{"compound": "Ca3Sn2O7", "space_group": "Cmcm, No. 63", "method": "r2SCAN meta-GGA", "volume per atom [A^3/atom]": 13.2}
{"compound": "TcO2", "space_group": "P4_2/mnm, No. 136", "method": "DFT (PBEsol)", "mass density [g/cm³]": 6.918, "⟨dNN⟩ [Å]": 1.923, "lattice parameter a [Å]": 4.786, "unit-cell edge length c [Å]": 2.722, "d_min(Tc–any atom) [Å]": 1.923, "experiment": "TcO2 (P21/c): density 6.9 g/cm³"}
{"compound": "MgAl2SnO6", "space_group": "R32", "system": "at 4 GPa", "method": "HSE06@PBE", "calculated bandgap [eV]": 3.36}
{"compound": "La2CoMnO6", "space_group": "Fm-3m, No. 225", "method": "DFT-LDA", "bulk modulus B [GPa]": 229}